{"compound": "third saddle point along the aqueous-phase hydrolysis of the Si-N bond of the Si(NHSiH3)(NH2)2-NHSiH3 cluster (silicon nitride model)", "system": "3 further explicit waters, in pure water, associative path; at this point: H transfer", "method": "ωB97M-V/SMD//B3LYP-D4", "Wiberg bond index of the Si–N bond to the leaving group": 0.70, "IAO charge on the leaving N [e]": -1.19}
{"compound": "dimolybdenum carbide", "space_group": "Pbcn", "system": "Mn at the C position", "method": "r2SCAN meta-GGA", "net Bader charge of manganese [e]": -0.72, "Mn site moment, m(Mn) [μB]": 0, "relaxation volume ΔV_rel [Å^3]": 10.3, "minimum Mn-Mo distance [angstrom]": 2.26}
{"compound": "Cu3Al", "space_group": "Pmmn", "system": "freestanding nanowire (growth direction [010], diameter 0.6 nm), 12 atoms per axial period (Al3Cu9), setting with b longer than a", "method": "RPBE on rescaled r2SCAN geometries", "remark": "partly reconstructed from the ideal cut", "g(EF), electronic density of states per atom at the Fermi level [states/(eV atom)]": 0.506}
{"compound": "fluorinated monoclinic HfO2(001) with 7.6 × 10¹⁴ bridging F atoms/cm²", "system": "surface O atom (bonded to 2 Hf, and to C of the adsorbate; 0.1 Å below the adsorbate-free surface's top heavy atom) beside intact adsorbed hexafluoroacetylacetone (enol), θ = 0.95 nm⁻²", "method": "HSE06 ΔSCF on r2SCAN+rVV10 geometries", "remark": "its lab check passed, but had no case like this; one of several forms of this termination; the surface is metastable, as it has a lower form; at best metastable, as a reacted form is lower", "O 1s binding energy (referenced to the vacuum level of the adsorbate-free surface, calibrated to one measured line) [eV]": 538.05, "EB(O 1s) − EB(substrate O 1s) [eV]": 1.57}
{"compound": "additional Br atom in a-Ti35Si22N43", "system": "in one cell, at the highest saddle of the easiest endless path, with nearby atoms Ti 2.40, Ti 2.42, Ti 2.44, N 2.57, Ti 2.59, N 2.71, Ti 2.74 Å away, without zero-point energy", "method": "r2SCAN meta-GGA", "remark": "not checked against measurements; a site's energy may be too low, if the glass itself settled; a saddle's energy may be too low, if the glass itself settled; a most stable site has a host atom moved to another place, and a lower one may have been missed; for H in metallic glasses such barriers are mostly above the measured ones; a learned potential made the glass", "activation energy for diffusion [eV]": 4.88}
{"compound": "gaseous AsMe2(SiMe3)⁺", "system": "doublet, cation of: dimethyl(trimethylsilyl)arsine", "method": "ωB97X-D3(BJ)", "central atom–ligand distance d(As–C) [angstrom]": 1.919, "As-Si internuclear distance [angstrom]": 2.408, "∠C–As–C [°]": 107, "bond angle ∠(C–As–Si) [°]": 116}
{"compound": "amorphous indium gallium zinc oxide with an atomic ratio of In:Ga:Zn = 2:1:2", "system": "In atom (bonded to 4 O and 1 H; to 5 O without the defect; 1.89 Å from the defect) at interstitial H (charge -1; as H on metal; nearest metals Zn at 1.6 Å, In at 1.9 Å, Ga at 3.4 Å, Zn at 3.5 Å and Zn at 3.5 Å)", "method": "LAK on r2SCAN geometries", "remark": "such values missed their lab check, which had only other elements; a learned potential made the glass; usually not the lowest form at this charge", "quadrupole coupling constant C_Q of ¹¹⁵In [MHz]": -206}
{"compound": "gaseous ClF2", "system": "name: chlorine difluoride", "method": "G0W0@ωB97X-D3(BJ)//ωB97X-D3(BJ)", "remark": "not checked against measurements", "binding energy of occupied level 1 counted down from the HOMO, degenerate levels counted once [eV]": 12.7, "binding energy of occupied level 2 counted down from the HOMO, degenerate levels counted once [eV]": 13.1, "binding energy of occupied level 3 counted down from the HOMO, degenerate levels counted once [eV]": 13.1, "binding energy of occupied level 4 counted down from the HOMO, degenerate levels counted once [eV]": 14.6, "binding energy of occupied level 5 counted down from the HOMO, degenerate levels counted once [eV]": 15.0, "binding energy of occupied level 6 counted down from the HOMO, degenerate levels counted once [eV]": 15.9}
{"compound": "α-cristobalite SiO2(101) with 4.9 single silanols per nm²", "system": "band of the symmetric O-H stretch of hydrogen-bonded OH2 bonded to La (one mode per cell) at the reacting site before the step La-O-H* + HfCl4 → La-O-HfCl3* + HCl (earlier: LaCp3 binds at O-H and loses Cp as CpH, then H2O replaces the grafted group's Cp with OH, releasing CpH (twice)), 1.6 nm² cell", "method": "r2SCAN+rVV10", "remark": "not checked against measurements; other bonds also changed, which the equation doesn't show", "IR intensity per cell with the field normal to the surface [km/mol]": 62}
{"compound": "thermal MoSi2 ALD cycle MoCl4/purge/Si3H8/purge on Si-terminated hex-MoSi2(10-11)", "system": "doses: 10 Pa for 2 s then 100 Pa for 10 s, with 5 s purges", "method": "a mean-field microkinetic model on optB88-vdW//rev-vdW-DF2 (worse than guessing on published processes)", "remark": "this model missed its lab check; some by-products' volatility is assumed; saturation is unsure, as dense layers rebuild the surface; no growth of MoSi2; that may be false, as this functional puts deposition too far uphill", "net Mo atom uptake per ALD cycle at 100 °C [atoms/nm²]": 0.00, "net Si atom uptake per ALD cycle at 100 °C [atoms/nm²]": 0.00}
{"compound": "an N vacancy near the interface of Si3N4 on the polar faces of GaN", "system": "2.2 Å into the amorphous Si3N4 from interface 2, the N face, (000-1), of GaN against Si3N4, at a site bonded to 3 Si", "method": "HISS", "remark": "one site in one model; not converged with the cell's size; the same calculation in HSE06 missed its lab check", "ε(+1/0) − E_VBM, GaN [eV]": 3.83}
{"compound": "diamond-cubic germanium", "system": "substitutional N dopant next to a substitutional In dopant, lowest-energy configuration for each charge state", "method": "HSE06 hybrid DFT", "Fermi level above EV at which the stable charge state changes between 0 and -1, for a hydrostatic volume change of -1.5% [eV]": 0.596, "Fermi level above EV at which the stable charge state changes between 0 and -1, for a hydrostatic volume change of +1.5% [eV]": 0.537, "thermodynamic transition level 0/-1 above the valence band edge for -2% biaxial strain on (001), in the most stable defect orientation [eV]": 0.501, "thermodynamic transition level 0/-1 above the valence band edge for +2% biaxial strain on (001), in the most stable defect orientation [eV]": 0.325, "CTL (0/-1) from the valence band edge at -1% strain, [110] uniaxial loading, most favourable orientation [eV]": 0.508, "CTL (0/-1) from the valence band edge at +1% strain, [110] uniaxial loading, most favourable orientation [eV]": 0.504}